Calculations on Zr diffusion along the Σ11 (113)[1-10] symmetric tilt grain boundary in fcc Rh with PBEsol (remark: the same calculation in r2SCAN missed its lab check) yield a ΔE_seg (reference: most stable solute site in bulk Rh, negative = segregation favored) of -0.32 eV.

With PBEsol, we obtain for B diffusion along the Rh(111)/Ta-terminated WC-type TaN(0001) coincidence interface (matched at 16:13 surface cells, rotated by 13.9°, TaN strained by 1.5% and 1.5%) (remark: the same calculation in r2SCAN missed its lab check; an idealized interface) a ΔE_seg (reference: most stable solute site in bulk Rh, negative = segregation favored) of -0.29 eV.